Computed values

Formula & Symmetry & System & Theory & Density of states within about 0.4 eV of the Fermi level [states/eV per atom] \\
\hline
Ta2W2S7Te & P1 & Nb substituting for Ta (4-fold site), 1 in 4 & SCAN+rVV10 & 0.436 \\
Nb3SnS6 & P6322 & substitutional tantalum on the niobium site (TaNb) (site 2 of 2), 1 in 12 & r2SCAN+SOC & 0.323 \\